DFT results

DFT (LDA) gives monoclinic Cd$_{4}$Zn$_{2}$SeS$_{3}$Te$_{2}$ in C2 (remark: doubtful) an orientationally averaged effective hole mass (harmonic average) of 0.173 mₑ.
DFT (r2SCAN) gives rhombohedral Cd$_{2}$Zn$_{4}$S$_{5}$Se in R3m an orientationally averaged effective hole mass (harmonic average) of 0.443 mₑ.
DFT (PBEsol) gives trigonal SrGe$_{2}$Te$_{3}$ in P-3m1 an orientationally averaged effective hole mass (harmonic average) of 0.234 mₑ, a G$_{H}$ of 31.97 GPa, a VRH Young's modulus of 78.33 GPa, a C$_{11}$ of 85.43 GPa and a C$_{12}$ of 17.22 GPa.
DFT (r2SCAN) predicts that CdHg2BeS4 in Cm has an orientationally averaged effective hole mass (harmonic average) of 0.313 mₑ.
DFT (r2SCAN) gives monoclinic CaFeOTe in P2$_{1}$/m an orientationally averaged effective hole mass (harmonic average) of 1.926 mₑ and a frequency of the highest optical mode at Γ in the computed cell of 534.2 cm-1.
TASK gives tetragonal InPO$_{4}$ in I4$_{1}$/amd an orientationally averaged effective hole mass (harmonic average) of 6.242 mₑ.
vdW-DF2 gives monoclinic MgB$_{2}$O$_{4}$ in C2/c (remark: doubtful) an orientationally averaged effective hole mass (harmonic average) of 3.783 mₑ.
DFT (PBEsol) predicts that triclinic CuCd$_{2}$As$_{2}$O$_{8}$ in P-1 has an orientationally averaged effective hole mass (harmonic average) of 2.839 mₑ, a G$_{H}$ of 22.68 GPa, a VRH Young's modulus of 60.66 GPa, a maximum site-projected spin moment of 0.615 μB, a Poisson's ratio ν$_{H}$ in the Hill approximation of 0.337 and a speed of sound (longitudinal, polycrystalline) of 4.176 km s⁻¹.
DFT (r2SCAN) predicts that rhombohedral Mg$_{3}$Zn$_{2}$O$_{5}$ in R-3m has an orientationally averaged effective hole mass (harmonic average) of 1.132 mₑ.
HISS predicts that tetragonal Hf$_{2}$Ni$_{2}$AlSb in I-42d has an orientationally averaged effective hole mass (harmonic average) of 0.540 mₑ, a G$_{H}$ of 93.95 GPa, a VRH Young's modulus of 232.0 GPa, a C$_{11}$ of 280.8 GPa, a C$_{12}$ of 81.26 GPa and a C$_{13}$ of 78.83 GPa.
DFT (r2SCAN) predicts that trigonal LuSnSbO$_{6}$ in P312 (remark: doubtful) has an orientationally averaged effective hole mass (harmonic average) of 2.988 mₑ.
r²SCAN+D3(BJ) gives trigonal SnPt$_{3}$S$_{8}$ in P-3m1 an orientationally averaged effective hole mass (harmonic average) of 1.923 mₑ.
PBEsol+D3(BJ) predicts that trigonal InGeAsS in P3m1 has an orientationally averaged effective hole mass (harmonic average) of 0.279 mₑ.
DFT (PBEsol) predicts that orthorhombic NaPtPS$_{2}$O$_{2}$ in Ima2 has an orientationally averaged effective hole mass (harmonic average) of 2.412 mₑ, a G$_{H}$ of 9.77 GPa, a VRH Young's modulus of 25.39 GPa, a frequency of the highest optical mode at Γ in the computed cell of 1008 cm-1, a Poisson's ratio ν$_{H}$ in the Hill approximation of 0.300 and a speed of sound (longitudinal, polycrystalline) of 3.029 km s⁻¹.
DFT (PBEsol) gives rhombohedral Ba$_{4}$As$_{2}$HBr in R-3m (remark: doubtful) an orientationally averaged effective hole mass (harmonic average) of 1.521 mₑ.
vdW-DF3-opt2 gives La2Hf2O7 in C2/m (remark: doubtful) an orientationally averaged effective hole mass (harmonic average) of 1.820 mₑ.